According to HSE03, Br₃ClK₄ in Pm3̄m (remark: doubtful: it includes the strain energy of another functional's geometry) has an energy of mixing from KCl and KBr in the Fm-3m structure of 6.392 meV/atom.